Simulation summary

adsorbate-free Co(0001) surface, ordered monolayer of the amine C4H11N (R-NH2 → RNH2*, R = butyl), 4.76 molecules per square nanometre, with 1 in the computational cell | rev-vdW-DF2 (remark: not checked against measurements; uncertain by about 0.2 μB) | coating-induced spin moment change of the ferromagnetic slab -0.3 μB per molecule